Simulation summary

[DD-r2SCAN] beta-Ga2O3 (C2/m), sulfur–iron defect pair (S_O–Fe_Ga), most stable configuration of each charge state (remark: the supercell may bias an open shell's anisotropy; not checked against measurements): biaxial strain coefficient of the formation energy, (001) plane, tensile strain positive, charge state q = 0 = -145 meV/%, dE_f/dε (uniaxial stress ∥ [100], tensile ε > 0, q = 0) = -12 meV/%